formula; space group; system; theory; remark; result
reaction iPr-dad* → 2 CH3CH(CH3)NCH* on Al/Ni-terminated NiAl(110); -; iPr-dad: 1,4-diisopropyl-1,4-diazabutadiene; rev-vdW-DF2; not checked against measurements; reaction energy (each species adsorbed separately) 0.06 eV
isolated Na⁰–Cs⁰ atom pair; -; lowest electronic state found, relative to the separated-atom limit; scalar-relativistic CCSD(T); not checked against measurements; interaction energy (3.25 Å apart) -0.416 eV
the gas-phase reaction Ir(MeCp)(C2H4)2 + NH3 → Ir(NH2)(C2H4)2 + MeCpH; -; -; PBE0-D3(BJ); not checked against measurements; "reaction enthalpy at 298 K 219.2 kJ/mol; reaction entropy at 298 K and 1 bar 47 J/(mol K)"
gaseous ZnEt(SiMe3); -; name: ethyl(trimethylsilyl)zinc; ωB97M-V//ωB97X-D3(BJ); not checked against measurements; "vertical ionization energy 8.03 eV; adiabatic ionization energy 7.48 eV"
NiSi2; Fm-3m; randomly distributed substitutional Ge on Si sites, 5.8 defects per 100 lattice sites, i.e. 9% of the Si sublattice; GGA-PBEsol; -; "root-mean-square displacement of the atoms from their lattice sites 0.04 Å; largest principal strain against the perfect crystal at equal volume (in any cell, uncertain by up to 2 points) 0.5 %"
Si0.5Ge0.5(100)-(2×1), with one H on each dimer atom; -; "band of the rock of CH3 bonded to N (the 3rd highest in wavenumber of 3 such; 6 modes per cell) at the reacting site after the step Si-H* + Hf(NMe2)4 → Si-Hf(NMe2)3* + HNMe2, 1.2 nm² cell"; GGA-PBEsol; "not checked against measurements; one random arrangement of the alloy; the product may have lower forms; rough, from few k-points"; infrared intensity (per cell, summed over both in-plane directions) 12 km/mol
GaSb; F-43m; perfect 60° dislocation, Burgers vector 1/2⟨110⟩, line along ⟨110⟩, glide plane (111), core structure: glide set, with a 5/7 ring and a single period, dipole array with cores 21 Å apart; r²SCAN; not checked against measurements; "shortest Ga-Sb bond (at the Ga core) 2.58 Å; longest Ga-Sb bond (at the Ga core) 2.84 Å; Ga-Ga bond length (at the Ga core) 2.43 Å"
amorphous InGaZnO_x (In/Ga/Zn molar ratio 1/1/2); -; "O atom (bonded to 1 In and 3 Zn; 3.52 Å from the defect) at interstitial H (charge +1; as a hydroxyl; nearest metals Zn at 2.3 Å, In at 2.5 Å, Zn at 2.6 Å, In at 2.7 Å and Zn at 3.2 Å)"; r²SCAN; "not checked against measurements; a learned potential made the glass; without the cell's charged background, about 0.2 eV higher per unit of positive charge; with the core hole its sign may differ"; "initial-state O 1s binding-energy shift (relative to its element's mean in the defect-free film) 0.13 eV; initial-state O 1s binding-energy shift (relative to the same atom without the defect) 0.14 eV"
Hf(NH) on the Hf/N-terminated (100) surface of HfN; -; -; rev-vdW-DF2; the program warned about an electronic state; "net Bader charge on the adsorbate -0.24 e; work function change on adsorption (one adsorbate per 1.03 nm²) 0.09 eV; highest harmonic wavenumber of the adsorbate 3416 cm-1"
gaseous B(SH)2⁺; -; singlet, cation of: bis(sulfanyl)boron; ωB97X-D3(BJ); -; "B-S distance (center to ligand) 1.697 Å; S-B-S angle 177 degrees"
Co(NO)(a) → Co(a) + NO(a) on the (0001) face of cobalt; -; -; r2SCAN+rVV10//rev-vdW-DF2; "the same calculation in rev-vdW-DF2 missed its lab check; a ligand is bound by another atom than usual"; activation barrier from the adsorbed reactant 0.10 eV
non-crystalline Re2Al; -; from a melt-quench simulation; GGA-PBEsol; "not fully relaxed; a learned potential made the glass"; "density of states at the Fermi level 0.64 states/(eV atom); energy above the I4/mmm crystal 0.324 eV/atom"
Pca2_1 ZrO2 (100) slab in vacuum (6 cation layers); -; polar axis c, 1×2 cell, bare, doped with 2 Al for Zr and 1 O vacancy per 51 Å² cell, dopants in the middle layers; r2SCAN+rVV10; "not checked against measurements; includes the doped film's leaving its phase"; "mean effective coordination number of Al 4.0; mean bond length of Al 1.784 Å; mean Bader charge of Al 2.49 e; shortest distance from Al to Al 3.31 Å; shortest distance from Al to O vacancy 2.12 Å; mean change in the bond vectors far from the dopants 0.37 Å"
amorphous SiBCN with 8% H (modelled as Si28B24N54C8H10); -; reaction Si-C + H2O → Si-OH + H-C of one molecule with one Si-C bond, at one 2.01 Å bond picked as typical, with the attacked Si bonded to 2 N and 2 C, and the leaving C to 4 Si at angles of 91°, 115° and 117° to the bond; PBE0-D3(BJ) on r2SCAN+rVV10 geometries; "the glass is a bond-switching model; this glass's gap and easiest reactions may be those of defects"; "theoretical gap of the cell at Γ (before the molecule comes) 3.82 eV; theoretical gap of the cell at Γ (with the molecule beside it, before it reacts) 3.37 eV; theoretical gap of the cell at Γ (at the transition state) 3.35 eV; theoretical gap of the cell at Γ (in the product) 3.83 eV"
rock-salt MgO; -; titanium–boron complex (Ti_Mg–B_Mg), charge +2, C1 but nearly Cs symmetry, local vibrational mode: the 2nd highest of 4; r²SCAN; its lab check passed, but had no case like this; "isotope shift of the harmonic wavenumber (¹⁰B in place of ¹¹B at the defect's B) 41.6 cm-1; isotope shift of the harmonic wavenumber (¹⁸O in place of ¹⁶O at an O 1.41 Å from the defect's B) -8.5 cm-1"
Mn5Si3-type Y5Si3; -; geometry optimized at the r²SCAN level; r2SCAN+SOC; -; "product ρλ of resistivity and mean free path (constant mean free path, along a) 47.6 ×10⁻¹⁶ Ω m²; product ρλ of resistivity and mean free path (constant mean free path, along c) 34.1 ×10⁻¹⁶ Ω m²; product ρλ of resistivity and mean free path (constant mean free path, from the conductivity's mean over directions) 42.1 ×10⁻¹⁶ Ω m²"
pristine W(110); -; "reaction MoCl5 → MoCl4* + Cl* at a full inhibitor layer of 1-hexyne (bound by BuCCH → C6H9* + ½ H2; 5.4 per nm²), less one molecule per cell,, 1.48 nm² surface unit cell, gas-phase pressure of 10 Pa"; transition-state theory on rev-vdW-DF2//r2SCAN+rVV10; "not checked against measurements; an unconfirmed saddle; other bonds change too; the adsorbed precursor is ionized, so this holds only at about one per cell; the inhibitors move aside, over an unknown barrier; the product can fall back, so it assumes a further step that takes 1 s; the top may be a constrained point on the way into the layer; with estimated vibrations"; "log10 of the net rate per site in s⁻¹, ignoring competing reactions (250 °C) -5.9; log10 of the net rate per site in s⁻¹, ignoring competing reactions (400 °C) -7.7; log10 of the net rate per site in s⁻¹, ignoring competing reactions (550 °C) -8.8"
reaction of adsorbed Si2H6 with adsorbed F to form adsorbed SiH3SiH2 and adsorbed HF on the Si-terminated (110) facet of Mo3Si; -; -; optB88-vdW//rev-vdW-DF2; "not checked against measurements; an adsorbate has partly split"; reaction energy (each species adsorbed separately) 0.77 eV
aqueous-phase reaction Ge(C4H4O6)(OH)2(H2O) + H2O → Ge(C4H4O6)(OH)3(H2O)⁻ + H⁺; -; ligand, in any protonation state: L-tartrate; ωB97M-V/SMD//B3LYP-D4 with 12 explicit outer waters plus a DLPNO-CCSD(T) correction found without them; "the same calculation in ωB97M-V/SMD missed its lab check; the method's mean absolute error on like measurements is 1.9 log units"; pKa at 25 °C 3.5
the gas-phase dissociative ionization e⁻ + Si(allyl)H3 → SiH3 + allyl⁺ + 2 e⁻; -; -; CCSD(T)//ωB97X-D3(BJ); not checked against measurements; thermochemical threshold energy at 0 K 11.15 eV
TiN; Fm-3m; O at a vacancy trap on the N sublattice, O coordinated by 6 Ti, vacancy formation energy included, O referenced to O2 gas and removed N to elemental N; RPBE on rescaled r2SCAN geometries; not checked against measurements; "solution energy (without zero-point energy) -1.63 eV; solution energy (with zero-point energy from r2SCAN) -1.61 eV"
the reaction Ir(CH2CHCH2)* → Ir(CH2CCH2)* + H* on Ir(211); -; -; optB88-vdW//rev-vdW-DF2; this method puts whole depositions too far uphill; reaction energy (each species adsorbed separately) -0.09 eV
interstitial H near the interface of Si3N4 on the polar faces of Al0.25Ga0.75N; -; 1.4 Å into the amorphous Si3N4 from interface 1, the metal face, (0001), of Al0.25Ga0.75N against Si3N4, bonded to 1 N at charge +1, bonded to 1 Si at charge -1; r²SCAN; "one site in one model; the defect moves or rebonds away from this site; the same calculation in HSE06 missed its lab check"; transition level above valence band of Al0.25Ga0.75N (+1/-1) 2.42 eV
amorphous HfO2 surface bearing 6.7 OH groups per nm²; -; reaction O-H* + Ti(NMe2)4 → O-Ti(NMe2)3* + HNMe2 (Ti(NMe2)4 = tetrakis(dimethylamido)titanium), 1.19 nm² surface unit cell; optB88-vdW//r2SCAN+rVV10; "r2SCAN+rVV10 missed its lab check on barriers; includes a rearrangement of the surface; one patch of a glass that a learned potential made; other bonds change too"; activation barrier (from the adsorbed state) 0.12 eV